Q: What does vdW-DF give for a Ge_In center (next to 4 As) in In2Ga5P2As5 (No. 1) (1 of 4 replaced) (remark: doubtful: it includes the strain energy of another functional's geometry)?
A: The ΔE_sub is 0.84 eV.

Task: estimate the LDA result for a Sc_Pt center in 1T-platinum ditelluride (1 of 9 replaced) (remark: doubtful: it includes the strain energy of another functional's geometry).
Answer: ΔE_sub -0.56 eV

Task: estimate the PBEsol result for an Al_W center in α-tungsten diphosphide (1 of 12 replaced).
Answer: ΔE_sub 1.67 eV

Task: estimate the HSE06 result for Sb substituting for Ge (site 2 of 2) in Ge2Bi2Te5 (R3m) (1 in 8) (remark: doubtful: it includes the strain energy of another functional's geometry).
Answer: ΔE_sub 0.50 eV